compound & space group & functional & remark & energy of mixing from K2MnCl4Br2 and Cs2MnCl4Br2 in the I4/mmm structure [meV/atom] \\
\hline
CsKMnCl4Br2 & I-4m2 & DFT-HSE06 & doubtful: it includes the strain energy of another functional's geometry & 6.691 \\